r2SCAN predicts that O_i-H_i in monoclinic HfO2 (space group P21/c, no. 14) (spin-polarized, total moment 1 μB at charge state -2 and 0 μB at charge state -3, not the lowest-energy structure but a metastable one at charge state -2) (remark: one charge is never the lowest (negative U); the pair isn't bound at some charges; the host also self-traps holes; such values missed their lab check) has an emission bandwidth at 0 K for hole capture by a center of charge -3 of 0.48 eV.
r2SCAN+rVV10 gives the band of the antisymmetric deformation of CH3 bonded to Al (8 modes per cell) at the reacting site after the step O-SiMe3* + Al2Me6 → O-Al2Me5* + SiMe4 (earlier: SiMe3(NMe2) binds at O-H and loses NMe2 as HNMe2) on α-cristobalite SiO2(101) slab bearing 4.9 single silanols (≡Si-OH) per square nanometer of surface (slab model with a cell area of 1.6 nm²) (remark: not checked against measurements; the product may have lower forms) an IR band intensity per simulation cell (electric field along the surface normal) of 7.0 km/mol.